Task: estimate the CCSD(T)//ωB97X-D3(BJ) result for the gas-phase dissociative electron attachment e⁻ + Co(CO)(NO)(CNMe) → Co(CO)(CNMe)⁻ + NO (CNMe: methyl isocyanide) (remark: not checked against measurements; some of this molecule's thresholds have a large triples correction; a ground state's spin is unsure).
Answer: Eth (thermochemical, 0 K) 1.28 eV